With r²SCAN, we obtain for AuBe5-type HfNi5 a log moment slope with log volume of 2.23 and a hydrostatic bulk modulus of 204 GPa. With r²SCAN, we obtain for AuCuPd6 (space group P4/mmm, #123) a log moment slope with log volume of 12.6 and a hydrostatic bulk modulus of 176 GPa. With r²SCAN, we obtain for Al10Fe2Y (space group Cmcm, #63) a log moment slope with log volume of 13.5 and a hydrostatic bulk modulus of 102 GPa. With r²SCAN, we obtain for AuBa3 (space group Pnma, #62) a log moment slope with log volume of 0.16 and a hydrostatic bulk modulus of 12.0 GPa. With r²SCAN, we obtain for CeNiSi2 (space group Cmcm) a log moment slope with log volume of 4.25 and a hydrostatic bulk modulus of 103 GPa. With r²SCAN, we obtain for Fe4Pt (space group I4/m, #87) a log moment slope with log volume of 0.40 and a hydrostatic bulk modulus of 198 GPa. Calculations on Fe2O5Sr2 (space group Fmmm, #69) with r²SCAN+U yield a log moment slope with log volume of 0.08 and a hydrostatic bulk modulus of 120 GPa. Calculations on Ir4LaSr (space group F-43m, #216) with r²SCAN yield a log moment slope with log volume of 7.42 and a hydrostatic bulk modulus of 174 GPa. Calculations on AlCCr3 (space group Pm-3m, #221) with r²SCAN yield a log moment slope with log volume of 1.27 and a hydrostatic bulk modulus of 156 GPa. Calculations on AlCoRuZr (space group F-43m, #216) with r²SCAN yield a log moment slope with log volume of 28.0 and a hydrostatic bulk modulus of 164 GPa. With r²SCAN, we obtain for AuIr2Y3 (space group P4/mmm, #123) a log moment slope with log volume of 2.26 and a hydrostatic bulk modulus of 118 GPa. Calculations on FeNbTi3 (space group C2/m, #12) with r²SCAN yield a log moment slope with log volume of 6.82 and a hydrostatic bulk modulus of 126 GPa. Calculations on Au2Ca5Sb (space group I4/mcm, #140) with r²SCAN yield a log moment slope with log volume of -0.49 and a hydrostatic bulk modulus of 38.4 GPa. Calculations on YCoZn11 (space group C2/m) with r²SCAN yield a log moment slope with log volume of 1.81 and a hydrostatic bulk modulus of 97.2 GPa. Calculations on FeNb6V (space group I4/mmm, #139) with r²SCAN yield a log moment slope with log volume of 3.67 and a hydrostatic bulk modulus of 163 GPa. With r²SCAN, we obtain for Mg2Sc3Y (space group P4/mmm, #123) a log moment slope with log volume of 0.02 and a hydrostatic bulk modulus of 48.5 GPa. With r²SCAN, we obtain for CoNiPt2 (space group P4/mmm, #123) a log moment slope with log volume of 0.36 and a hydrostatic bulk modulus of 226 GPa. Calculations on Al2Co2Ir2MnZr (space group P-4m2, #115) with r²SCAN yield a log moment slope with log volume of 0.82 and a hydrostatic bulk modulus of 195 GPa. Calculations on quadruple perovskite Cu3Mn4O12Sm with r²SCAN+U (remark: 4f moments left out) yield a log moment slope with log volume of 0.76 and a hydrostatic bulk modulus of 218 GPa. Calculations on BiCa2IrO6 (space group R-3, #148) with r²SCAN yield a log moment slope with log volume of 0.91 and a hydrostatic bulk modulus of 124 GPa. Calculations on YFeC (space group Imma) with r²SCAN yield a log moment slope with log volume of 1.76 and a hydrostatic bulk modulus of 101 GPa. Calculations on Ba6PdSr2 (space group Fm-3m, #225) with r²SCAN yield a log moment slope with log volume of -0.30 and a hydrostatic bulk modulus of 10.3 GPa. With r²SCAN+U, we obtain for Al2CoO8Te (space group Cmmm, #65) a log moment slope with log volume of 1.01 and a hydrostatic bulk modulus of 220 GPa. Calculations on CrTe2Zr6 (space group P-62m, #189) with r²SCAN yield a log moment slope with log volume of 1.87 and a hydrostatic bulk modulus of 105 GPa. With r²SCAN, we obtain for CoPd5 (space group Cmmm, #65) a log moment slope with log volume of 0.23 and a hydrostatic bulk modulus of 180 GPa. Calculations on Sr5Tl3 (space group I4/mcm, #140) with r²SCAN yield a log moment slope with log volume of -0.18 and a hydrostatic bulk modulus of 22.4 GPa. Calculations on Ru6V5Zn (space group Cmmm, #65) with r²SCAN yield a log moment slope with log volume of 5.53 and a hydrostatic bulk modulus of 255 GPa. Calculations on MnNi5 (space group Amm2) with r²SCAN yield a log moment slope with log volume of 0.66 and a hydrostatic bulk modulus of 188 GPa. Calculations on HfSn2Zr3 (space group P-4m2, #115) with r²SCAN yield a log moment slope with log volume of 3.10 and a hydrostatic bulk modulus of 106 GPa. With r²SCAN+rVV10, we obtain for C5H5CuN3O5 (space group Pnma) a log moment slope with log volume of 0.03 and a hydrostatic bulk modulus of 32.3 GPa. With r²SCAN, we obtain for Mg7Zr (space group I4/mmm, #139) a log moment slope with log volume of 4.11 and a hydrostatic bulk modulus of 46.3 GPa. With r²SCAN, we obtain for AuGa5Ti6 (space group Immm, #71) a log moment slope with log volume of 3.23 and a hydrostatic bulk modulus of 125 GPa.